First-principles data

Crystal  System  Method  Remark  Result
polar Pca2₁ ZrO$_2$ containing Lu on 12.5% of cation sites together with compensating O-site vacancies on 3.12% of O sites  0 GPa, Zr$_{28}$Lu$_4$O$_{62}$ quasirandom supercell, single configuration, single domain, 1-axis on the long axis, 3-axis on the polarization vector as defined from cubic fluorite  r2SCAN meta-GGA  not checked against measurements  piezoelectric stress coefficient e$_{31}$ -0.22 C/m²; piezoelectric stress coefficient e$_{32}$ -1.30 C/m²; piezoelectric stress coefficient e$_{15}$ -0.03 C/m²; piezoelectric stress coefficient e$_{24}$ 0.97 C/m²
wurtzite AlN alloyed with Sc at 41.7% of the cation sites  film orientation (0001), +2% biaxial strain, single quasi-random Al$_{28}$Sc$_{20}$N$_{48}$ supercell, mono-domain  r2SCAN+rVV10  not checked against measurements  piezoelectric stress coefficient e$_{31}$ -0.85 C/m²; piezoelectric stress coefficient e$_{15}$ -0.09 C/m²; effective e$_{31}$ of a clamped film -5.15 C/m²
polar orthorhombic (Pca21) Hf0.5Zr0.5O2 with Y on 12.5% of the cation sites and compensating vacancies on 3.12% of the O sites  stress-free, one quasi-random Hf14Zr14Y4O62 cell, single domain, axis 1 the long one and 3 along the polarization as counted from fluorite  r2SCAN meta-GGA  not checked against measurements  piezoelectric stress coefficient e$_{31}$ -0.20 C/m²; piezoelectric stress coefficient e$_{32}$ -1.07 C/m²; piezoelectric stress coefficient e$_{15}$ 0.16 C/m²; piezoelectric stress coefficient e$_{24}$ 0.71 C/m²
polar Pca2₁ Hf$_{0.5}$Zr$_{0.5}$O$_2$ containing In on 12.5% of cation sites together with compensating O-site vacancies on 3.12% of O sites  0 GPa, Hf$_{14}$Zr$_{14}$In$_4$O$_{62}$ quasirandom supercell, single configuration, single domain, 1-axis on the long axis, 3-axis on the polarization vector as defined from cubic fluorite  DFT-LDA  not checked against measurements; the polar phase is strongly distorted  piezoelectric stress coefficient e$_{31}$ 0.43 C/m²; piezoelectric stress coefficient e$_{32}$ -1.13 C/m²; piezoelectric stress coefficient e$_{15}$ 0.45 C/m²; piezoelectric stress coefficient e$_{24}$ 1.16 C/m²
polar Pca2₁ Hf$_{0.5}$Zr$_{0.5}$O$_2$ containing Sr on 3.12% of cation sites together with compensating O-site vacancies on 1.56% of O sites  (001) thin film under -3% epitaxial strain, equal biaxial, one Zr$_{16}$Hf$_{15}$SrO$_{63}$ SQS supercell, single-domain, Cartesian 1 along the longest lattice vector of the polar cell, 3 along +P with fluorite as the zero of polarization  DFT-LDA  not checked against measurements  piezoelectric stress coefficient e$_{31}$ -0.29 C/m²; piezoelectric stress coefficient e$_{32}$ -1.98 C/m²; piezoelectric stress coefficient e$_{15}$ 0.09 C/m²; piezoelectric stress coefficient e$_{24}$ 0.86 C/m²
polar Pca2₁ ZrO$_2$ containing Gd on 6.25% of cation sites together with compensating O-site vacancies on 1.56% of O sites  (001) thin film under -1% epitaxial strain, equal biaxial, one Zr$_{30}$Gd$_2$O$_{63}$ SQS supercell, single-domain, Cartesian 1 along the longest lattice vector of the polar cell, 3 along +P with fluorite as the zero of polarization  DFT-LDA  not checked against measurements  piezoelectric stress coefficient e$_{31}$ 6.28 C/m²; piezoelectric stress coefficient e$_{32}$ -2.43 C/m²; piezoelectric stress coefficient e$_{15}$ 0.31 C/m²; piezoelectric stress coefficient e$_{24}$ 1.47 C/m²
wurtzite Al0.75Sc0.25N with Zr on 6.25% of the cation sites and compensating vacancies on 2.08% of the cation sites  (0001) film at +3% biaxial strain, one quasi-random Al32Sc12Zr3N48 cell, single domain  DFT-LDA  not checked against measurements  piezoelectric stress coefficient e$_{31}$ -0.77 C/m²; piezoelectric stress coefficient e$_{15}$ -0.07 C/m²; effective e$_{31}$ of a clamped film -5.19 C/m²
polar Pca2₁ Hf$_{0.5}$Zr$_{0.5}$O$_2$ containing La on 12.5% of cation sites together with compensating O-site vacancies on 3.12% of O sites  (111) thin film under 0% epitaxial strain, equal biaxial, one Hf$_{14}$Zr$_{14}$La$_4$O$_{62}$ SQS supercell, single-domain, Cartesian 1 along the longest lattice vector of the polar cell, 3 along +P with fluorite as the zero of polarization  r2SCAN meta-GGA  not checked against measurements  piezoelectric stress coefficient e$_{31}$ -1.51 C/m²; piezoelectric stress coefficient e$_{32}$ -1.57 C/m²; piezoelectric stress coefficient e$_{15}$ 0.01 C/m²; piezoelectric stress coefficient e$_{24}$ 0.55 C/m²
polar o-HfO$_2$ (Pca21) with 12.5% Y on the cation sublattice in adjacent-site clusters and 3.12% compensating vacancies on the O sublattice  stress-free Hf$_{28}$Y$_4$O$_{62}$ cell, monodomain, 1 = long axis, 3 = polarization direction with fluorite as the nonpolar reference  DFT (PBEsol)  not checked against measurements  piezoelectric stress coefficient e$_{31}$ 0.50 C/m²; piezoelectric stress coefficient e$_{32}$ -1.00 C/m²; piezoelectric stress coefficient e$_{15}$ 0.29 C/m²; piezoelectric stress coefficient e$_{24}$ 0.83 C/m²
cation-codoped polar orthorhombic HfO$_2$ containing Ga (12.5% of cation sites) and Ta (12.5% of cation sites)  0 GPa, Hf$_{24}$Ga$_4$Ta$_4$O$_{64}$ quasirandom supercell, single configuration, single domain, 1-axis on the long axis, 3-axis on the polarization vector as defined from cubic fluorite  r2SCAN meta-GGA  not checked against measurements; the polar phase is strongly distorted  piezoelectric stress coefficient e$_{31}$ -6.24 C/m²; piezoelectric stress coefficient e$_{32}$ -3.66 C/m²; piezoelectric stress coefficient e$_{15}$ -0.84 C/m²; piezoelectric stress coefficient e$_{24}$ 0.30 C/m²
polar orthorhombic (Pca21) ZrO2 with La on 6.25% of the cation sites, Y on 6.25% of the cation sites and compensating vacancies on 3.12% of the O sites  stress-free, one quasi-random Zr28La2Y2O62 cell, single domain, axis 1 the long one and 3 along the polarization as counted from fluorite  HSE06 hybrid DFT  not checked against measurements; the polar phase is strongly distorted  piezoelectric stress coefficient e$_{31}$ 0.29 C/m²; piezoelectric stress coefficient e$_{32}$ -0.83 C/m²; piezoelectric stress coefficient e$_{15}$ 0.03 C/m²; piezoelectric stress coefficient e$_{24}$ 0.83 C/m²
polar Pca2₁ ZrO$_2$ containing Ga on 6.25% of cation sites together with compensating O-site vacancies on 1.56% of O sites  (001) thin film under -2% epitaxial strain, equal biaxial, one Zr$_{30}$Ga$_2$O$_{63}$ SQS supercell, single-domain, Cartesian 1 along the longest lattice vector of the polar cell, 3 along +P with fluorite as the zero of polarization  r2SCAN+rVV10  not checked against measurements  piezoelectric stress coefficient e$_{31}$ -0.13 C/m²; piezoelectric stress coefficient e$_{32}$ -2.01 C/m²; piezoelectric stress coefficient e$_{15}$ 0.06 C/m²; piezoelectric stress coefficient e$_{24}$ 1.06 C/m²
polar Pca2₁ ZrO$_2$ containing La on 6.25% of cation sites together with compensating O-site vacancies on 1.56% of O sites  (001) thin film under -3% epitaxial strain, equal biaxial, one Zr$_{30}$La$_2$O$_{63}$ SQS supercell, single-domain, Cartesian 1 along the longest lattice vector of the polar cell, 3 along +P with fluorite as the zero of polarization  r2SCAN+rVV10  not checked against measurements  piezoelectric stress coefficient e$_{31}$ -0.44 C/m²; piezoelectric stress coefficient e$_{32}$ -1.87 C/m²; piezoelectric stress coefficient e$_{15}$ 0.02 C/m²; piezoelectric stress coefficient e$_{24}$ 0.80 C/m²
wurtzite AlN alloyed with Be and Zr at 12.5% and 12.5% of the cation sites, respectively  fully relaxed, single Al$_{36}$Be$_6$Zr$_6$N$_{48}$ SQS, single domain  HSE06 hybrid DFT  not checked against measurements; linear only in small strains  piezoelectric stress coefficient e$_{31}$ -0.74 C/m²; piezoelectric stress coefficient e$_{15}$ -0.21 C/m²; effective e$_{31}$ of a clamped film -1.42 C/m²
polar Pca2₁ Hf$_{0.5}$Zr$_{0.5}$O$_2$ containing Mg on 3.12% of cation sites together with compensating O-site vacancies on 1.56% of O sites  (001) thin film under -3% epitaxial strain, equal biaxial, one Zr$_{16}$Hf$_{15}$MgO$_{63}$ SQS supercell, single-domain, Cartesian 1 along the longest lattice vector of the polar cell, 3 along +P with fluorite as the zero of polarization  DFT (PBEsol)  not checked against measurements  piezoelectric stress coefficient e$_{31}$ -0.19 C/m²; piezoelectric stress coefficient e$_{32}$ -1.76 C/m²; piezoelectric stress coefficient e$_{15}$ 0.09 C/m²; piezoelectric stress coefficient e$_{24}$ 0.95 C/m²
Pca2₁ Hf$_{0.5}$Zr$_{0.5}$O$_2$ with 12.5% C on the cation sites  0 GPa, Hf$_{14}$Zr$_{14}$C$_4$O$_{64}$ quasirandom supercell, single configuration, single domain, 1-axis on the long axis, 3-axis on the polarization vector as defined from cubic fluorite  r2SCAN+rVV10  not checked against measurements  piezoelectric stress coefficient e$_{31}$ -0.20 C/m²; piezoelectric stress coefficient e$_{32}$ -1.18 C/m²; piezoelectric stress coefficient e$_{15}$ -0.09 C/m²; piezoelectric stress coefficient e$_{24}$ 0.52 C/m²
wurtzite GaN with Ca on 16.7% of the cation sites and Si on 16.7% of the cation sites  stress-free, one quasi-random Ga32Ca8Si8N48 cell, single domain  HSE06 hybrid DFT  not checked against measurements  piezoelectric stress coefficient e$_{31}$ -0.47 C/m²; piezoelectric stress coefficient e$_{15}$ -0.29 C/m²; effective e$_{31}$ of a clamped film -0.65 C/m²
polar orthorhombic (Pca21) ZrO2 with Sr on 6.25% of the cation sites and Mo on 6.25% of the cation sites  stress-free, one quasi-random Zr28Sr2Mo2O64 cell, single domain, axis 1 the long one and 3 along the polarization as counted from fluorite  r2SCAN meta-GGA  not checked against measurements; the polar phase is strongly distorted  piezoelectric stress coefficient e$_{31}$ -7.33 C/m²; piezoelectric stress coefficient e$_{32}$ -7.53 C/m²; piezoelectric stress coefficient e$_{15}$ -0.48 C/m²; piezoelectric stress coefficient e$_{24}$ 1.15 C/m²
wurtzite GaN with Hf on 18.8% of the cation sites and compensating vacancies on 6.25% of the cation sites  stress-free, one quasi-random Ga36Hf9N48 cell, single domain  r2SCAN meta-GGA  not checked against measurements  piezoelectric stress coefficient e$_{31}$ -0.37 C/m²; piezoelectric stress coefficient e$_{15}$ -0.25 C/m²; effective e$_{31}$ of a clamped film -0.80 C/m²
cation-codoped polar orthorhombic ZrO$_2$ containing Al (9.38% of cation sites) and V (9.38% of cation sites)  0 GPa, Zr$_{26}$Al$_3$V$_3$O$_{64}$ quasirandom supercell, single configuration, single domain, 1-axis on the long axis, 3-axis on the polarization vector as defined from cubic fluorite  r2SCAN meta-GGA  not checked against measurements; the polar phase is strongly distorted  piezoelectric stress coefficient e$_{31}$ -3.95 C/m²; piezoelectric stress coefficient e$_{32}$ -2.02 C/m²; piezoelectric stress coefficient e$_{15}$ -0.96 C/m²; piezoelectric stress coefficient e$_{24}$ 1.03 C/m²
polar Pca2₁ Hf$_{0.5}$Zr$_{0.5}$O$_2$ containing Y on 18.8% of cation sites together with compensating O-site vacancies on 4.69% of O sites  0 GPa, Hf$_{13}$Zr$_{13}$Y$_6$O$_{61}$ quasirandom supercell, single configuration, single domain, 1-axis on the long axis, 3-axis on the polarization vector as defined from cubic fluorite  DFT-LDA  not checked against measurements; the polar phase is strongly distorted; a more distorted form of the stress-free polar phase is lower  piezoelectric stress coefficient e$_{31}$ 2.58 C/m²; piezoelectric stress coefficient e$_{32}$ -0.17 C/m²; piezoelectric stress coefficient e$_{15}$ 0.19 C/m²; piezoelectric stress coefficient e$_{24}$ 0.94 C/m²
polar Pca2₁ ZrO$_2$ containing Mg on 3.12% of cation sites together with compensating O-site vacancies on 1.56% of O sites  (001) thin film under -3% epitaxial strain, equal biaxial, one Zr$_{31}$MgO$_{63}$ SQS supercell, single-domain, Cartesian 1 along the longest lattice vector of the polar cell, 3 along +P with fluorite as the zero of polarization  r2SCAN meta-GGA  not checked against measurements  piezoelectric stress coefficient e$_{31}$ -0.34 C/m²; piezoelectric stress coefficient e$_{32}$ -2.09 C/m²; piezoelectric stress coefficient e$_{15}$ 0.03 C/m²; piezoelectric stress coefficient e$_{24}$ 0.92 C/m²
wurtzite Al$_{0.67}$Sc$_{0.33}$N carrying Be on the cation sublattice at 8.33% site occupancy and O on the anion sublattice at 8.33% site occupancy  fully relaxed, single Al$_{28}$Sc$_{16}$Be$_4$N$_{44}$O$_4$ SQS, single domain  HSE06 hybrid DFT  not checked against measurements  piezoelectric stress coefficient e$_{31}$ -0.64 C/m²; piezoelectric stress coefficient e$_{15}$ -0.20 C/m²; effective e$_{31}$ of a clamped film -2.13 C/m²
polar Pca2₁ Hf$_{0.5}$Zr$_{0.5}$O$_2$ containing Be on 3.12% of cation sites together with compensating O-site vacancies on 1.56% of O sites  (001) thin film under -2% epitaxial strain, equal biaxial, one Zr$_{16}$Hf$_{15}$BeO$_{63}$ SQS supercell, single-domain, Cartesian 1 along the longest lattice vector of the polar cell, 3 along +P with fluorite as the zero of polarization  DFT (PBEsol)  not checked against measurements  piezoelectric stress coefficient e$_{31}$ -0.80 C/m²; piezoelectric stress coefficient e$_{32}$ -1.73 C/m²; piezoelectric stress coefficient e$_{15}$ -0.06 C/m²; piezoelectric stress coefficient e$_{24}$ 0.84 C/m²
wurtzite AlN alloyed with Ca and Si at 16.7% and 16.7% of the cation sites, respectively  film orientation (0001), -2% biaxial strain, single quasi-random Al$_{32}$Ca$_8$Si$_8$N$_{48}$ supercell, mono-domain  r2SCAN+rVV10  not checked against measurements  piezoelectric stress coefficient e$_{31}$ -0.75 C/m²; piezoelectric stress coefficient e$_{15}$ -0.51 C/m²; effective e$_{31}$ of a clamped film -0.96 C/m²
polar orthorhombic (Pca21) ZrO2 with Yb on 12.5% of the cation sites and compensating vacancies on 3.12% of the O sites  stress-free, one quasi-random Zr28Yb4O62 cell, single domain, axis 1 the long one and 3 along the polarization as counted from fluorite  DFT (PBEsol)  not checked against measurements  piezoelectric stress coefficient e$_{31}$ 0.47 C/m²; piezoelectric stress coefficient e$_{32}$ -1.15 C/m²; piezoelectric stress coefficient e$_{15}$ 0.03 C/m²; piezoelectric stress coefficient e$_{24}$ 1.05 C/m²
Pca2₁ HfO$_2$ with 6.25% Si on the cation sites  (001) thin film under -3% epitaxial strain, equal biaxial, one Hf$_{30}$Si$_2$O$_{64}$ SQS supercell, single-domain, Cartesian 1 along the longest lattice vector of the polar cell, 3 along +P with fluorite as the zero of polarization  r2SCAN+rVV10  not checked against measurements  piezoelectric stress coefficient e$_{31}$ -0.73 C/m²; piezoelectric stress coefficient e$_{32}$ -1.62 C/m²; piezoelectric stress coefficient e$_{15}$ 0.03 C/m²; piezoelectric stress coefficient e$_{24}$ 0.83 C/m²
hafnium-doped wurtzite Al$_{0.67}$Sc$_{0.33}$N (12.5% of the cation sites) with 4.17% compensating cation vacancies  fully relaxed, single Al$_{24}$Sc$_{16}$Hf$_6$N$_{48}$ SQS, single domain  DFT (PBEsol)  not checked against measurements  piezoelectric stress coefficient e$_{31}$ -0.84 C/m²; piezoelectric stress coefficient e$_{15}$ -0.10 C/m²; effective e$_{31}$ of a clamped film -4.71 C/m²
polar Pca2₁ Hf$_{0.5}$Zr$_{0.5}$O$_2$ containing La on 18.8% of cation sites together with compensating O-site vacancies on 4.69% of O sites  0 GPa, Hf$_{13}$Zr$_{13}$La$_6$O$_{61}$ quasirandom supercell, single configuration, single domain, 1-axis on the long axis, 3-axis on the polarization vector as defined from cubic fluorite  r2SCAN meta-GGA  not checked against measurements; the polar phase is strongly distorted  piezoelectric stress coefficient e$_{31}$ -1.16 C/m²; piezoelectric stress coefficient e$_{32}$ -0.66 C/m²; piezoelectric stress coefficient e$_{15}$ -0.02 C/m²; piezoelectric stress coefficient e$_{24}$ 0.60 C/m²
polar Pca2₁ Hf$_{0.5}$Zr$_{0.5}$O$_2$ containing Ca on 3.12% of cation sites together with compensating O-site vacancies on 1.56% of O sites  (001) thin film under -3% epitaxial strain, equal biaxial, one Zr$_{16}$Hf$_{15}$CaO$_{63}$ SQS supercell, single-domain, Cartesian 1 along the longest lattice vector of the polar cell, 3 along +P with fluorite as the zero of polarization  r2SCAN meta-GGA  not checked against measurements  piezoelectric stress coefficient e$_{31}$ -0.31 C/m²; piezoelectric stress coefficient e$_{32}$ -1.83 C/m²; piezoelectric stress coefficient e$_{15}$ 0.07 C/m²; piezoelectric stress coefficient e$_{24}$ 0.84 C/m²
wurtzite GaN alloyed with Ca and Ta at 33.3% and 16.7% of the cation sites, respectively  fully relaxed, single Ga$_{24}$Ca$_{16}$Ta$_8$N$_{48}$ SQS, single domain  DFT-LDA  not checked against measurements  piezoelectric stress coefficient e$_{31}$ -0.41 C/m²; piezoelectric stress coefficient e$_{15}$ -0.37 C/m²; effective e$_{31}$ of a clamped film -1.74 C/m²
Ge-doped polar orthorhombic (Pca2_1) ZrO$_2$ with Ge on 6.25% of the cation sites and uncompensated vacancies on 3.12% of the O sites  0 GPa, Zr$_{30}$Ge$_2$O$_{62}$ quasirandom supercell, single configuration, single domain, 1-axis on the long axis, 3-axis on the polarization vector as defined from cubic fluorite  DFT (PBEsol)  not checked against measurements  piezoelectric stress coefficient e$_{31}$ -2.01 C/m²; piezoelectric stress coefficient e$_{32}$ -2.24 C/m²; piezoelectric stress coefficient e$_{15}$ -0.63 C/m²; piezoelectric stress coefficient e$_{24}$ 0.68 C/m²